Calculated properties

* clean NiAl(110) slab: PBEsol ΔSCF on r2SCAN+rVV10 geometries (remark: its lab check passed, but had no case like this; its calibration, in a metal, may not carry over) core-level Al 2p3/2 binding energy (interior line, in the bulk, from the Fermi level, calibrated to one measured line) 72.46 eV
* bare α-Al2O3(0001), surface Al atom (bonded to 3 O, and to C of the adsorbate; 0.2 Å above the adsorbate-free surface's top heavy atom) beside intact adsorbed CO, coverage 0.73 per nm²: HSE06 ΔSCF on r2SCAN+rVV10 geometries (remark: its calibration, in a metal, may not carry over) core-level Al 2p3/2 binding energy (from the vacuum level of the adsorbate-free surface, calibrated to one measured line) 78.75 eV
* bare RuAl(110), surface Al atom (bonded to 6 Ru and 4 Al, and to Cl and Nb of the adsorbate; level with the adsorbate-free surface's top heavy atom) beside reacted NbCl5 (split into Cl3Nb (on Al and Ru) and 2 × Cl (on Al and Ru)), coverage 1.00 per nm²: RPBE ΔSCF on r2SCAN+rVV10 geometries (remark: its lab check passed, but had no case like this; its calibration, in a metal, may not carry over; other products may be lower) core-level Al 2p3/2 binding energy (from the Fermi level, calibrated to one measured line) 72.51 eV
* clean AlN(10-10) slab, surface Al atom (bonded to 3 N, and to F of the adsorbate; 0.1 Å below the adsorbate-free surface's top heavy atom; one of 2 alike) beside reacted SiF4 (split into F3Si (on Al and N) and F (on Al)), adsorbate coverage of 1.08 per nm²: HSE06 ΔSCF on r2SCAN+rVV10 geometries (remark: its lab check passed, but had no case like this; its calibration, in a metal, may not carry over; other products may be lower) core-level Al 2p3/2 binding energy (from the vacuum level of the adsorbate-free surface, calibrated to one measured line) 78.33 eV
* (101)-oriented α-cristobalite SiO2 with a single-silanol surface concentration of 4.9 × 10¹⁴ cm⁻², Al atom (bonded to C and 2 Cl, and to O of the surface) of intact adsorbed AlMeCl2, adsorbate coverage of 0.61 per nm²: r2SCAN ΔSCF on r2SCAN+rVV10 geometries (remark: its lab check passed, but had no case like this; its calibration, in a metal, may not carry over) core-level Al 2p3/2 binding energy (from the vacuum level of the adsorbate-free surface, calibrated to one measured line) 80.23 eV
* bare Al(111), surface Al atom (bonded to 9 Al, and to B of the adsorbate; 0.2 Å above the adsorbate-free surface's top heavy atom) beside intact adsorbed BCl3, coverage 0.91 per nm²: RPBE ΔSCF on r2SCAN+rVV10 geometries (remark: its lab check passed, but had no case like this) core-level Al 2p3/2 binding energy (from the Fermi level, calibrated to one measured line) 72.46 eV, core-level Al 2p3/2 binding-energy shift (relative to the substrate's own line) -0.19 eV